Task: estimate the RPBE//rev-vdW-DF2 result for RuH(PF3)2* dissociation into RuH(PF3)* and PF3* on Ru(0001) (remark: this method puts whole depositions too far uphill; a bond is so stretched that an adsorbate may be little more than its pieces; a ligand is bound by another atom than usual).
Answer: ΔE_rxn (species adsorbed separately) -0.44 eV

Q: What does ωB97M-V//r2SCAN+rVV10 give for the reaction O-H* + RuCpEt(CO)2 → O-Ru(C5H5)(CO)2* + C2H6 (RuCpEt(CO)2 = dicarbonyl(cyclopentadienyl)(ethyl)ruthenium) at a full inhibitor layer of (dimethylamino)trimethylsilane (bound by SiMe3(NMe2) + H* → SiC3H9* + C2H7N; 2.8 per nm²), less one molecule per cell, on a-SiO2 with an OH site density of 4.1 sites/nm² (1.45 nm² cell) (remark: not checked against measurements; one patch of a glass that a learned potential made; the slab has a lower form)?
A: The reaction energy before product desorption, relative to the separated reactants is -0.39 eV and the reaction energy including product desorption, relative to the separated reactants is -0.49 eV.

Task: estimate the optB88-vdW//rev-vdW-DF2 result for the reaction CH3CH2OH* + N(CH3)2* → HN(CH3)2* + CH3CH2O* on Mo(110) (remark: not checked against measurements).
Answer: ΔE_rxn (species adsorbed separately) -0.91 eV

Task: estimate the optB88-vdW//rev-vdW-DF2 result for H2O(ads) → OH(ads) + H(ads) on MoSi2(112) (tetragonal, Si termination, O precoverage 12.1 nm⁻²) (1.24 nm² cell) (remark: not checked against measurements; the surface itself rearranges; the layer rearranges into a higher form than its reference, and a lower one may exist; the layer has a lower arrangement that the search missed; may include a further rebuilding of the surface).
Answer: ΔE_rxn (species adsorbed separately) -0.80 eV